First-principles data

HSE06 on r²SCAN geometries predicts that a Ga atom (bonded to 4 O at 1.76 to 1.99 Å) in amorphous In-Ga-Zn oxide (In:Ga:Zn = 1:4:1) (defect-free, quenched sample 7) (remark: such values missed their lab check; a learned potential made the glass; the sign means little, as η is near 1) has a gallium-71 quadrupolar coupling C_Q of -37.7 MHz. LAK on r²SCAN geometries gives a Ga atom (bonded to 5 O; 1.99 Å from the defect) at an O vacancy with two H 2.7 and 4.2 Å away (charge +2; as one H on metal and a hydroxyl; the missing O was bonded to 3 Ga; the metals nearest to the vacant site are Ga at 2.0 Å, Ga at 2.1 Å, Ga at 2.4 Å, Ga at 2.8 Å and Ga at 3.4 Å) in Ga-Zn-O in the amorphous phase (Ga:Zn at. ratio 5:1) (remark: such values missed their lab check; a learned potential made the glass) a gallium-71 quadrupolar coupling C_Q of -10.9 MHz. LAK on r²SCAN geometries predicts that a Ga atom (bonded to 4 O; 2.06 Å from the defect) at an O vacancy (charge +2; the missing O was bonded to 3 Ga; nearest metals Ga at 1.9 Å, Ga at 1.9 Å, Ga at 2.1 Å, Ga at 3.2 Å and Zn at 3.5 Å) in Ga-Zn-O in the amorphous phase (Ga:Zn at. ratio 2:1) (remark: such values missed their lab check; a learned potential made the glass; includes a lasting rearrangement of the glass; the sign means little, as η is near 1) has a gallium-71 quadrupolar coupling C_Q of -18.7 MHz. r2SCAN meta-GGA predicts that a Ga atom (bonded to 4 O at 1.81 to 1.94 Å) in a-Ga₂O₃ (quenched, defect-free, sample ID 7) (remark: such values missed their lab check; a learned potential made the glass) has a gallium-71 quadrupolar coupling C_Q of 14.7 MHz and a quadrupolar asymmetry parameter η_Q of 0.27. LAK on r²SCAN geometries gives a Ga atom (bonded to 5 O; to 4 O without the defect; 3.79 Å from the defect) at interstitial H (charge -1; as H on metal; nearest metals Ga at 1.5 Å, Zn at 2.1 Å, Ga at 2.7 Å, Zn at 2.9 Å and Ga at 3.1 Å) in Ga-Zn-O in the amorphous phase (Ga:Zn at. ratio 1:1) (remark: such values missed their lab check; a learned potential made the glass; usually not the lowest form at this charge) a gallium-71 quadrupolar coupling C_Q of -6.2 MHz. HSE06 on r²SCAN geometries predicts that a Ga atom (bonded to 5 O at 1.85 to 1.99 Å) in In-Ga-O in the amorphous phase (In:Ga at. ratio 1:5) (quenched, defect-free, sample ID 6) (remark: such values missed their lab check; a learned potential made the glass) has a gallium-71 quadrupolar coupling C_Q of 9.5 MHz. r2SCAN meta-GGA gives a Ga atom (bonded to 4 O; 3.84 Å from the defect) at an O vacancy holding one H (charge +1; as H on metal; the missing O was bonded to 3 Ga; nearest metals Ga at 1.6 Å, Ga at 2.8 Å, Ga at 2.9 Å, In at 3.1 Å and Ga at 3.5 Å) in In-Ga-O in the amorphous phase (In:Ga at. ratio 1:2) (remark: such values missed their lab check; a learned potential made the glass) a gallium-71 quadrupolar coupling C_Q of 21.9 MHz and a quadrupolar asymmetry parameter η_Q of 0.74.